Simulation summary

Compound  Symmetry  Theory  Result
Ta4CN3  No. 221  r²SCAN  square root of the Fermi-surface average of v_F² 9.87 10⁵ m/s; plasma energy along the a direction 9.66 eV; plasma frequency for light polarized along b 9.66 eV; c-axis plasma energy ħω_p 9.66 eV
AgZn3  No. 115  r²SCAN  square root of the Fermi-surface average of v_F² 12.16 10⁵ m/s; plasma energy along the a direction 5.14 eV; plasma frequency for light polarized along b 5.14 eV; c-axis plasma energy ħω_p 5.85 eV
NaSn2As2  No. 166  r²SCAN  square root of the Fermi-surface average of v_F² 4.72 10⁵ m/s; plasma energy along the a direction 2.98 eV; plasma frequency for light polarized along b 2.98 eV; c-axis plasma energy ħω_p 1.94 eV
Ag2Au3Ga  C2/c  r²SCAN  square root of the Fermi-surface average of v_F² 10.54 10⁵ m/s; plasma energy along the a direction 6.92 eV; plasma frequency for light polarized along b 6.59 eV; c-axis plasma energy ħω_p 6.56 eV
Pd2InSn  Fm-3m  r²SCAN  square root of the Fermi-surface average of v_F² 9.71 10⁵ m/s; plasma energy along the a direction 6.52 eV; plasma frequency for light polarized along b 6.52 eV; c-axis plasma energy ħω_p 6.52 eV
Nb2WRe  No. 225  r²SCAN  square root of the Fermi-surface average of v_F² 8.43 10⁵ m/s
CdIn4Sn  No. 65  r²SCAN  square root of the Fermi-surface average of v_F² 13.28 10⁵ m/s; plasma energy along the a direction 8.52 eV; plasma frequency for light polarized along b 8.62 eV; c-axis plasma energy ħω_p 8.38 eV
NaBa2Nb4O12  No. 123  r²SCAN  square root of the Fermi-surface average of v_F² 5.12 10⁵ m/s; plasma energy along the a direction 2.87 eV; plasma frequency for light polarized along b 2.87 eV; c-axis plasma energy ħω_p 2.90 eV
Ti2GeN  P63/mmc  r²SCAN  square root of the Fermi-surface average of v_F² 5.20 10⁵ m/s; plasma energy along the a direction 5.88 eV; plasma frequency for light polarized along b 5.88 eV; c-axis plasma energy ħω_p 3.65 eV; plasma frequency anisotropy ωp,max/ωp,min 1.61
Ta3B2  No. 127  r²SCAN  square root of the Fermi-surface average of v_F² 6.66 10⁵ m/s; plasma energy along the a direction 4.32 eV; plasma frequency for light polarized along b 4.32 eV; c-axis plasma energy ħω_p 5.50 eV
TaMo  No. 129  r²SCAN  square root of the Fermi-surface average of v_F² 7.85 10⁵ m/s; plasma energy along the a direction 7.61 eV; plasma frequency for light polarized along b 7.61 eV; c-axis plasma energy ħω_p 7.06 eV
In4Sn3  No. 166  r²SCAN  square root of the Fermi-surface average of v_F² 13.01 10⁵ m/s; plasma energy along the a direction 8.87 eV; plasma frequency for light polarized along b 8.87 eV; c-axis plasma energy ħω_p 8.09 eV